Within MACE-MPA-0 (machine-learned potential), Ti₂TaNbRu₄ (P4/mmm) is found to have a lowest optical-branch frequency at the BZ center (negative for an imaginary mode) of 101.5 cm^-1.
Within PBEsol, AgHg2InS4 (I-42m) is found to have a lowest optical-branch frequency at the BZ center (negative for an imaginary mode) of 29.84 cm^-1.
Within r2SCAN, LuCoIrGe₂ (I4̄m2) (on the lattice of LaCoIrGe2) is found to have a lowest optical-branch frequency at the BZ center (negative for an imaginary mode) of 60.03 cm^-1.
Within HSE06, Li3AsO4 (I-42m) is found to have a lowest optical-branch frequency at the BZ center (negative for an imaginary mode) of 257.9 cm^-1.
Within PET-OMat-S (machine-learned potential), NbVIr₂ (P4/mmm) is found to have a lowest optical-branch frequency at the BZ center (negative for an imaginary mode) of 88.26 cm^-1.
Within EAM (force field), CoPt2Ni (P4/mmm) is found to have a lowest optical-branch frequency at the BZ center (negative for an imaginary mode) of 104.7 cm^-1.
NaIr₂ (Fd3̄m) was studied in PBEsol, where its lowest optical-branch frequency at the BZ center (negative for an imaginary mode) equals -70.75 cm^-1.
Ti₃Zn₂Cd (Cmmm) (on the lattice of Ti3Zn2Ga) was studied in HSE06, where its lowest optical-branch frequency at the BZ center (negative for an imaginary mode) equals 129.2 cm^-1.